Computed values

Q: What does r2SCAN give for a sheet of PbS?
A: The E_vac − E_CBM is 2.52 eV.

Q: What does r2SCAN give for Cd2 Mg1 O6 Zn3 (space group Cm)?
A: The electron effective mass is 0.18 m₀.

Task: estimate the r2SCAN result for Bi1 Ge2 Sb3 Te8 (space group Cm) (P = 3 GPa).
Answer: d_max from Sb to its first coordination shell 3.207 Å and relative volume variation -7.250 %

Task: estimate the MACE-MPA-0 (machine-learned potential) result for B1 N5 Sc4 (space group R-3m) (remark: without LO-TO splitting).
Answer: top zone-centre optical mode 658 cm⁻¹

Task: estimate the vdW-DF-C09 result for Ca1 Cd1 O4 Zn2 (space group Amm2).
Answer: electron effective mass 0.21 m₀

Q: What does PBEsol give for ordered PbZr0.5Ti0.5O3 (space group Pmm2) ((001) in-plane biaxial strain of +3.6%)?
A: The calculated band gap is 2.20 eV.

Task: estimate the PW91 result for Al1 As4 Ga1 N3 P3 (space group P3m1).
Answer: average DOS within approximately ±0.4 eV of the Fermi level 0.217 states/eV per atom

Q: What does PBEsol give for GaAlAs2 (space group Ima2)?
A: The ρ is 4.450 g cm⁻³, the nearest-neighbor distance averaged over all atoms is 2.460 Å, the cell parameter a is 8.043 Å, the lattice parameter b is 8.042 Å and the c-axis lattice parameter is 11.38 Å.

Task: estimate the PBEsol result for ordered PtGe0.25Si0.75 (space group Pm) (+2% [100] uniaxial strain).
Answer: average DOS within approximately ±0.2 eV of the Fermi level 0.242 states/eV per atom, energy relative to the unstrained structure 3.098 meV atom⁻¹ and uniaxial normal stress (compression negative) 3.139 GPa

Task: estimate the GLLB-SC result for B1 Ga1 S2 (space group P-6m2) ((0001) in-plane biaxial strain of +2.4%, no out-of-plane cell relaxation).
Answer: calculated band gap 2.60 eV

Task: estimate the PBEsol result for As1 Au1 S1 Se1 (space group R3m) (P = 3 GPa).
Answer: cell parameter a 3.697 Å, c-axis lattice parameter 22.51 Å, ρ 7.160 g cm⁻³, nearest-neighbor distance averaged over all atoms 2.350 Å and average nearest-neighbor distance at the 6-coordinate As site 2.576 Å

Q: What does rev-vdW-DF2 give for BiScSb2Te6 (space group R3m)?
A: The electron effective mass is 0.53 m₀.

Task: estimate the PBE result for Ag1 Al1 (space group C2/m).
Answer: average DOS within approximately ±0.2 eV of the Fermi level 0.368 states/eV per atom and Fermi-surface average of vF 9.411 10⁵ m/s

Task: estimate the PBEsol result for RuCoIrSi6 (space group P3m1).
Answer: formation enthalpy -0.48 eV atom⁻¹

Q: What does PET-OMat-S (machine-learned potential) give for SnNbH4 (space group R-3m)?
A: The Hill-averaged shear modulus GH is 18.31 GPa, the Hill-averaged Young's modulus is 51.46 GPa, the c11 is 186.0 GPa, the c12 is 92.71 GPa, the c13 is 35.84 GPa and the c33 is 138.4 GPa.

Q: What does r2SCAN give for Al1 In2 Sb3 (space group P3m1) (remark: without LO-TO splitting)?
A: The top zone-centre optical mode is 318 cm⁻¹.